{"compound": "copper (Cu)", "space_group": "Fm-3m", "system": "interstitial I atom, kick-out configuration with I on the Cu site, in equilibrium with 1 bar HI and 1 bar H2, provided no compound precipitates", "method": "RPBE on rescaled r2SCAN geometries", "remark": "not checked against measurements; the small cell strains the interstitial, raising its energy", "base-10 logarithm of the solid solubility of iodine at 100 °C in atoms per matrix atom": -81.6, "base-10 logarithm of the solid solubility of iodine at 400 °C in atoms per matrix atom": -47.0, "base-10 logarithm of the solid solubility of iodine at 800 °C in atoms per matrix atom": -30.8}
{"compound": "rhodium metal (Rh)", "space_group": "Fm-3m", "system": "I at a vacancy trap site, vacancies in thermal equilibrium, HI and H2 partial pressures of 1 bar each, neglecting compound formation", "method": "r²SCAN", "remark": "not checked against measurements", "base-10 logarithm of the solid solubility of iodine at 100 °C in atoms per matrix atom": -39.7, "base-10 logarithm of the solid solubility of iodine at 400 °C in atoms per matrix atom": -24.3, "base-10 logarithm of the solid solubility of iodine at 800 °C in atoms per matrix atom": -17.0}
{"compound": "scandium trialuminide (Al3Sc)", "space_group": "Pm-3m", "system": "interstitial I atom, kick-out configuration with I on the Al site, in equilibrium with 1 bar HI and 1 bar H2, provided no compound precipitates", "method": "PBEsol on rescaled r2SCAN geometries", "remark": "not checked against measurements; the small cell strains the interstitial, raising its energy", "base-10 logarithm of the solid solubility of iodine at 100 °C in atoms per matrix atom": -76.3, "base-10 logarithm of the solid solubility of iodine at 400 °C in atoms per matrix atom": -44.5, "base-10 logarithm of the solid solubility of iodine at 800 °C in atoms per matrix atom": -29.6}